- Q³ α-cristobalite SiO2(101) surface (4.9 SiOH nm⁻²), band of the O-H stretch of hydrogen-bonded OH bonded to Si (one mode per cell) at the reacting site before the step O-MoCl4* + SiH4 → O-MoHCl3* + SiH3Cl (earlier: MoCl5 binds at O-H and loses Cl as HCl), 1.6 nm² per periodic cell: PBEsol (remark: not checked against measurements) IR intensity per cell with the field normal to the surface 81 km/mol